DFT results

crystal; space group; case; method; remark; result
ordered PbSi0.5Ge1.5; Cm, monoclinic; at a pressure of 2 GPa; r2SCAN meta-GGA; -; volume 27 A^3/atom
Pb4STe3; C2/m; +1.5% uniaxial strain along [010]; r2SCAN0; -; calculated lowest direct bandgap 1.908 eV
ordered LiBS0.5TeSe0.5; C2, monoclinic; -; r2SCAN meta-GGA; -; "lowest q = 0 optical phonon frequency ν_opt (minus sign if imaginary) 87.34 1/cm; average ε∞ 6.539; zero-frequency electronic refractive index (directional average) 2.557"
RhCuTe4; P2/m; -1.6% uniaxial strain along [100]; HSE06 hybrid DFT; -; calculated band gap Eg 0.0 eV
wurtzite zinc sulfide; -; under +1.5% shear between [0001] and [11-20]; PET-OMat-S (machine-learned potential); -; "strain energy Es 0.425 meV per atom; shear stress 0.450 GPa"
WTlOI4; C2/m, monoclinic; -; optB86b-vdW; doubtful: it includes the strain energy of another functional's geometry; ΔHf -1.0 eV per atom
ordered SrS0.25Se0.75; P4/mmm, tetragonal; -; GLLB-SC; -; directionally averaged hole effective mass (harmonic mean) 0.580 m0
Hf2WPd; P4/mmm, tetragonal; +1.5% strain applied along the [110] axis; r2SCAN meta-GGA; -; volume 18 A^3/atom